First-principles data

At the HSE level, Cs4 Ga2 Se5 (P-1) shows a calculated direct gap Eg^dir of 3.25 eV.